Computed values

Cr2Pt3 (I4/mmm) by PET-OMat-S (machine-learned potential) (remark: without LO-TO splitting) => highest phonon wavenumber at q = 0 (without LO–TO splitting) 277 cm⁻¹
Pb$_2$Cs$_2$I$_2$Cl$_3$Br (Amm2, no. 38), +1.8% shear strain between [100] and [001] by DFT (LDA) (remark: without LO-TO splitting) => highest phonon wavenumber at q = 0 (without LO–TO splitting) 226 cm⁻¹
Ni$_4$PdCo (Cmmm, no. 65), +2.25% biaxial strain in the (001) plane, other dimensions held by PET-OMat-S (machine-learned potential) (remark: without LO-TO splitting) => highest phonon wavenumber at q = 0 (without LO–TO splitting) 237 cm⁻¹
SnRu$_2$Ti (Fm$\bar{3}$m, no. 225), on the lattice of ZrRu2Sn by DFT (LDA) (remark: without LO-TO splitting) => highest phonon wavenumber at q = 0 (without LO–TO splitting) 195 cm⁻¹